DFT results

Formula	Space group	Case	Functional	Remark	Result
HfO2	Pca2_1	Mg–Mg complex (Mg_Hf–Mg_Hf), charge -1, spin 1/2, about C1 symmetry, nucleus: O with 3 Hf at 2.12 to 2.21 Å and 1 Mg at 2.16 Å, 2.99 Å from the atom with the most spin	HSE06	this charge is never the stable one; the electron may be partly the host's own	isotropic ¹⁷O hyperfine coupling a -3.21 MHz; axial ¹⁷O hyperfine coupling b (A∥ = a + 2b) -3.60 MHz; quadrupole coupling eQVzz/h of ¹⁷O 1.22 MHz; field-gradient asymmetry η 0.54; net spin on the atom (in its Voronoi cell) 0.019 electrons; net s spin on the atom (in its PAW sphere) 0.001 electrons
m-ZrO2	-	Ni substituting for Zr (Ni_Zr), charge -2, spin 1, about C1 symmetry, nucleus: O with 2 Zr at 1.97 to 2.09 Å and 1 Ni at 1.98 Å, 1.98 Å from the atom with the most spin	r2SCAN on HSE06 geometries	in a test radical the isotropic part was over 25% off the all-electron value	isotropic ¹⁷O hyperfine coupling a -25.1 MHz; axial ¹⁷O hyperfine coupling b (A∥ = a + 2b) -5.44 MHz
sapphire (Al2O3)	-	Si–Ge complex (Si_Al–Ge_Al), charge -1, spin 1/2, about C3 symmetry, nucleus: O with 1 Si at 1.77 Å and 2 Al at 1.81 to 1.84 Å, 2.77 Å from the atom with the most spin, mean of 3 alike	r2SCAN on HSE06 geometries	this charge is never the stable one; in a test radical the isotropic part was over 25% off the all-electron value	isotropic ¹⁷O hyperfine coupling a -29.8 MHz; axial ¹⁷O hyperfine coupling b (A∥ = a + 2b) -4.37 MHz